Calculated properties

Q: What does r2SCAN meta-GGA give for HfZrS3 (C2/m)?
A: The lattice constant a is 6.258 Å, the lattice constant b is 10.81 Å, the lattice constant c is 6.316 Å, the density is 6.041 g/cm³, the mean distance to the nearest neighbour is 2.521 Å and the β of the conventional cell is 109.7 °.

Task: estimate the r2SCAN meta-GGA result for a neutral Te vacancy in CsLaTe2 (R-3m) (28-atom cell, from the pure elements).
Answer: defect formation energy 4.4 eV

Task: estimate the r2SCAN meta-GGA result for a neutral Nb vacancy (site 3 of 3) in HfNb6AlC4 (P-6m2) (48-atom cell, from the pure elements).
Answer: defect formation energy 5.3 eV

Task: estimate the mBEEF result for Hf₂BC₃ (Imm2) (remark: doubtful: it includes the strain energy of another functional's geometry).
Answer: energy of mixing from HfB2 and HfC2 in the P6/mmm structure 41.46 meV/atom

Task: estimate the PBEsol+D3(BJ) result for a neutral silicon-site vacancy (3-fold site) in Si₅C₃ (I-42m) (simulation box of 40 atoms) (remark: doubtful: a label or description may not fit the structure that was computed).
Answer: calculated widest gap near the Fermi level 0.486 eV and calculated gap between filled and empty levels 0.071 eV

Q: What does DFT (PBEsol) give for the (100) face of ZnSrAsF (P4/nmm) (film thickness 8.1 Å)?
A: The electron affinity is 2.6 eV.

Task: estimate the PET-MAD-S 1.6 (machine-learned potential) result for a neutral sulfur-site vacancy (site 2 of 4) in Pb₄Mg₃S₇ (R-3m) (42-atom host supercell, chemical potentials taken from the elemental phases).
Answer: defect formation energy 2.5 eV

Task: estimate the MS-PBEl result for hafnium replacing tantalum in TaTi₂Sb (P4₂/mmc) (1 out of 8) (remark: doubtful: it includes the strain energy of another functional's geometry).
Answer: substitution energy -0.1 eV

Q: What does r2SCAN meta-GGA give for yttrium replacing zirconium in cubic V₂ZrO₇ (Pa-3) (1 out of 4)?
A: The lattice constant a is 9.002 Å, the mean distance from the doped site to its 6 nearest neighbours is 2.241 Å and the change in volume per atom is 2.978 %.

Task: estimate the HSE06 hybrid DFT result for AgTi₂ (I4/mmm).
Answer: density of states within about 0.2 eV of the Fermi level 0.378 states/eV per atom and mean Fermi velocity 5.372 10⁵ m/s

Q: What does r2SCAN+D3(BJ) give for neutral sulfur on the tantalum site (site 1 of 2) in VMoTa₂S₈ (Pmm2) (simulation box of 24 atoms)?
A: The mean outward shift of the defect site's first shell of neighbours is 0.045 Å and the largest shift of a host atom is 0.108 Å.

Task: estimate the r2SCAN meta-GGA result for the (11-20) surface of Rb4PtAs2 (R-3m) (5.8 Å film).
Answer: calculated band gap 0.0 eV